r²SCAN+rVV10 run on C₁₄H₁₀CdN₆O₆ (space group C2/c) finished: theoretical bandgap = 2.33 eV
DFT-r2SCAN run on TiAuZn intermetallic (space group P6₃/mmc) finished: titanium electric field gradient (Vzz) = -4.51 ×10²¹ V/m², Ti quadrupolar asymmetry parameter ηQ = 0.05, magnitude of e²qQ/h at the Ti site = 27.0 MHz, max. NQR freq. (Ti) = 5.78 MHz, zinc electric field gradient (Vzz) = 6.78 ×10²¹ V/m², Zn quadrupolar asymmetry parameter ηQ = 0.02
DFT-r2SCAN run on ZrRh4Zn3 (space group P4/mmm) finished: free-carrier plasma frequency = 4.43 eV, RMS Fermi velocity = 5.65 ×10⁵ m/s, ρλ = 14.7 ×10⁻¹⁶ Ω m², lowest Drude plasma frequency = 4.28 eV, maximum plasma energy ħω_p = 4.50 eV, product of resistivity and electron mean free path along the most favourable axis = 14.2 ×10⁻¹⁶ Ω m²
r²SCAN+rVV10 run on potassium magnesium bromide (K₂Mg₃Br₈) (space group C2/m) finished: mean Bader charge on potassium atoms = 0.85 e, mean Bader charge on magnesium atoms = 1.72 e, mean Bader charge on bromine atoms = -0.86 e
DFT-r2SCAN run on La₆O₅N (space group C2/m) finished: Im ε_inter at ħω = 0.5 eV = 5.9, Im ε_inter at ħω = 0.75 eV = 1.4, Im ε_inter at ħω = 1 eV = 0.51, Im ε_inter at ħω = 1.25 eV = 0.25, Im ε_inter at ħω = 1.5 eV = 0.39, Im ε_inter at ħω = 2 eV = 1.5
DFT-r2SCAN run on Ca₂Ir₃PdGa₄ intermetallic (space group P4̄m2) finished: Im ε_inter at ħω = 3 eV = 10, Im ε_inter at ħω = 5 eV = 5.2
DFT-r2SCAN run on La3Ni4P4 (space group Immm) finished: La 5d PDOS per atom integrated over occupied states = 2.3, La 4f PDOS per atom integrated over occupied states = 0.2, centroid of the occupied La 4f PDOS (EF = 0) = -2.13 eV, Ni 3d PDOS per atom integrated over occupied states = 8.9, centroid of the occupied Ni 3d PDOS (EF = 0) = -2.00 eV, P 3p PDOS per atom integrated over occupied states = 3.7
r²SCAN+rVV10 run on Hf₄BTe₅ (space group C2/m) finished: reflectivity at 450 nm = 33 %, reflectivity at 550 nm = 33 %, reflectivity at 633 nm = 39 %, reflectivity at 650 nm = 40 %
DFT-r2SCAN run on Y₃Pt₈Au intermetallic (space group R3m) finished: real part of the relative permittivity at 633 nm = 6.1, ε″(633 nm) = 23
r²SCAN shifted to the HSE06 gap run on LiScC₂N₄ (space group Pbcn) finished: static refractive index n(0) = 2.04, high-frequency dielectric constant = 4.16, real refractive index (589 nm) = 2.11, zero-frequency electronic birefringence Δn(0) = 0.752, Δn(589 nm) = 0.828, Abbe number Vd = 21
r²SCAN+rVV10 run on C₂₄H₃₀Co₂N₄O₁₆ (space group P1̄) finished: volume = 8.9 Å3/atom
DFT-r2SCAN run on potassium sodium neptunium oxide (K₂NaNpO₄) (space group P2/m) finished: effective valence band density of states (300 K) = 1.4e+21 per cm³, energy separation to the next valence band of the same spin = 0.50 eV, energy spacing ΔE between the α- and β-spin valence-band tops = 1.78 eV
r²SCAN shifted to the HSE06 gap run on cesium copper gallium fluoride (CsCuGaF₆) (space group Imma) finished: photon energy at which the direct absorption coefficient reaches 1 μm⁻¹ = 4.69 eV, theoretical absorption onset relative to the band gap = 0.15 eV, photon energy at which the direct absorption coefficient reaches 10 μm⁻¹ = 6.20 eV, α_direct at λ = 589 nm = 0.00 per μm, ideal solar cell efficiency η (thickness L = 0.5 μm, direct absorption) = 0.0 %
r²SCAN+rVV10 run on Cs2NaLi3As2 (space group Pm) finished: Cs 5p PDOS per atom integrated over occupied states = 5.9, occupied Cs 5p band center relative to the valence band maximum = -9.83 eV, As 4s PDOS per atom integrated over occupied states = 1.7, occupied As 4s band center relative to the valence band maximum = -9.04 eV, As 4p PDOS per atom integrated over occupied states = 4.9, occupied As 4p band center relative to the valence band maximum = -1.01 eV
DFT-r2SCAN run on Lu3ScO6 (space group R-3) finished: density of states effective mass for electrons = 0.49 mₑ, effective conduction band density of states (300 K) = 8.6e+18 per cm³, ΔE to next CB = 0.47 eV, hole effective mass = 6.1 mₑ, density of states effective mass of holes = 9.9 mₑ, effective valence band density of states (300 K) = 7.9e+20 per cm³
DFT-r2SCAN run on lanthanum ruthenium rhodium silicide (La₂Ru₃RhSi₄) (space group P4̄m2) finished: optical absorption per unit volume of a small spherical particle in water between 400 and 700 nm = 17 μm²/μm³, optical absorption per unit volume of a small spherical particle in water between 700 and 1350 nm = 7.4 μm²/μm³